DFT results

HSE06 (relaxed in HSE06) gives fluorine interstitial defect in amorphous In-Ga-Zn oxide of metal composition In:Ga:Zn = 5:1:3 (site-averaged value) (remark: a learned potential made the glass; not checked against measurements; a lower hop is often missed; one hop doesn't show how mobile it is) a lowest energy barrier for one F jump between sites at charge state -1 of 0.97 eV.

HSE06 (relaxed in HSE06) predicts that chlorine interstitial defect in amorphous In-Ga-Zn oxide of metal composition In:Ga:Zn = 2:3:1 (site-averaged value) (remark: a learned potential made the glass; not checked against measurements; a lower hop is often missed; one hop doesn't show how mobile it is) has a lowest energy barrier for one Cl jump between sites at charge state -1 of 1.12 eV.

DD-PBE0 predicts that O_i in a-In-Ga-O (In:Ga = 1:2) (site-averaged value) (remark: a learned potential made the glass; not checked against measurements; it may sooner change its charge at most sites; a lower hop is often missed) has a lowest single-hop barrier (charge 0, the O-O bond passes to another pair of O) of 1.59 eV.

HSE06 (relaxed in HSE06) predicts that one Cl atom replacing one O atom in amorphous Ga-Zn oxide (Ga:Zn atomic ratio 1:2) (site-averaged value) (remark: a learned potential made the glass; not checked against measurements; a lower hop is often missed; one hop doesn't show how mobile it is) has a lowest energy barrier for one Cl jump between sites at charge state +1 of 1.86 eV.

HSE gives F_i in a-In-Zn-O (In:Zn = 5:1) (site-averaged value) (remark: a learned potential made the glass; not checked against measurements; a lower hop is often missed; one hop doesn't show how mobile it is) a lowest energy barrier for one F jump between sites at charge state -1 of 0.99 eV.

r²SCAN gives one Cl atom replacing one O atom in amorphous In-Ga oxide (In:Ga atomic ratio 3:1) (site-averaged value) (remark: a learned potential made the glass; not checked against measurements; a lower hop is often missed; one hop doesn't show how mobile it is) a lowest energy barrier for one Cl jump between sites at charge state +1 of 1.29 eV.

HSE06 (relaxed in HSE06) gives V_O defect in amorphous Sn-Zn oxide, Sn/Zn = 1/2 (site-averaged value) (remark: a learned potential made the glass; not checked against measurements) a minimum activation energy for a single vacancy jump, charge state +2 of 0.51 eV.

r²SCAN gives interstitial O in amorphous In-Ga-Zn oxide (In:Ga:Zn = 1:2:1) (mean over sites) (remark: a learned potential made the glass; not checked against measurements; it may sooner change its charge at most sites; a lower hop is often missed) a lowest single-hop barrier (charge 0, the O-O bond passes to another pair of O) of 1.13 eV.

HSE predicts that V_O defect in amorphous In-Hf oxide, In/Hf = 5/1 (5-site average, local environment of the O site: 3 In) (remark: a learned potential made the glass; not checked against measurements) has a minimum activation energy for a single vacancy jump, charge state +2 of 0.43 eV.

HSE gives interstitial O in amorphous In-Ga-Zn oxide (In:Ga:Zn = 1:4:1) (mean over sites) (remark: a learned potential made the glass; not checked against measurements; it may sooner change its charge at some sites; a lower hop is often missed) a lowest single-hop barrier (charge -2, the spare oxide ion moves on) of 0.88 eV.

HISS predicts that F_i in a-In-Zn-O (In:Zn = 2:1) (site-averaged value) (remark: a learned potential made the glass; not checked against measurements; a lower hop is often missed; one hop doesn't show how mobile it is) has a lowest energy barrier for one F jump between sites at charge state -1 of 1.06 eV.

HSE predicts that interstitial H in amorphous Ga-Zn oxide (Ga:Zn = 1:1) (mean over 9 sites with 1 Ga + 2 Zn around the hydroxyl's O) (remark: a learned potential made the glass; not checked against measurements) has an E$_a$,min (single proton hop to another O, q = +1) of 0.62 eV.

DD-PBE0 predicts that oxygen interstitial defect in amorphous In-Ga-Zn oxide of metal composition In:Ga:Zn = 2:1:1 (site-averaged value) (remark: a learned potential made the glass; not checked against measurements; it may sooner change its charge at most sites; a lower hop is often missed) has a lowest single-hop barrier (charge -2, the spare oxide ion moves on) of 0.93 eV and a lowest single-hop barrier (charge 0, the O-O bond passes to another pair of O) of 1.46 eV.

HSE predicts that O_i in a-In-Zn-O (In:Zn = 1:3) (mean over 4 sites with 2 In + 2 Zn around the defect's anion) (remark: a learned potential made the glass; not checked against measurements; it may sooner change its charge at some sites; a lower hop is often missed) has a lowest single-hop barrier (charge -2, the spare oxide ion moves on) of 0.81 eV.

HSE predicts that H_i in a-Ga-Zn-O (Ga:Zn = 2:1) (mean over 3 sampled sites with 2 Ga nearby) (remark: a learned potential made the glass; not checked against measurements) has an E$_a$,min of the single hop from H on metal to hydroxyl, q = -1 of 1.12 eV.

r²SCAN predicts that an O vacancy holding one H in amorphous In-Sn-Zn oxide (In:Sn:Zn = 3:1:2) (mean over sites) (remark: a learned potential made the glass; not checked against measurements; only 6 of 12 sites gave a value; in r2SCAN it would probably ionise first at some sites) has a min. hopping barrier (single hop), H moving among metals, charge state +1 of 1.27 eV.

r²SCAN gives F_i in a-In-Ga-O (In:Ga = 1:5) (site-averaged value) (remark: a learned potential made the glass; not checked against measurements; a lower hop is often missed; one hop doesn't show how mobile it is) a lowest energy barrier for one F jump between sites at charge state -1 of 0.92 eV.

HSE06 (relaxed in HSE06) predicts that oxygen vacancy in 4:1:1 amorphous In-Ga-Sn oxide (In:Ga:Sn cation ratio) (site-averaged value) (remark: a learned potential made the glass; not checked against measurements) has a minimum activation energy for a single vacancy jump, charge state +2 of 0.71 eV.

HSE predicts that H_i in a-In-Ta-O (In:Ta = 5:1) (mean over 4 sampled sites with 2 In nearby) (remark: a learned potential made the glass; not checked against measurements; in r2SCAN it would probably ionise first at most sites) has a min. hopping barrier (single hop), H moving among metals, charge state -1 of 0.90 eV.

HSE predicts that an O vacancy in amorphous In-Y oxide (In:Y = 5:1) (mean over 3 sites with 4 In around the O site) (remark: a learned potential made the glass; not checked against measurements) has a minimum activation energy for a single vacancy jump, charge state +2 of 0.55 eV.

HSE06 (relaxed in HSE06) gives H_O in a-GaSnO (Ga:Sn = 1:1) (site-averaged value) (remark: a learned potential made the glass; not checked against measurements) an E$_a$,min of the single hop from H on metal to hydroxyl, q = +1 of 1.13 eV.

HSE predicts that hydrogen interstitial defect in amorphous In-Ga-Zn oxide of metal composition In:Ga:Zn = 2:1:3 (mean over 3 sampled sites with 1 In nearby) (remark: a learned potential made the glass; not checked against measurements; in r2SCAN it would probably ionise first at some sites) has a min. hopping barrier (single hop), H moving among metals, charge state -1 of 0.56 eV.

HISS predicts that oxygen interstitial defect in amorphous In-Ga-Zn oxide of metal composition In:Ga:Zn = 1:3:6 (site-averaged value) (remark: a learned potential made the glass; not checked against measurements; it may sooner change its charge at some sites; a lower hop is often missed) has a lowest single-hop barrier (charge -2, the spare oxide ion moves on) of 0.85 eV.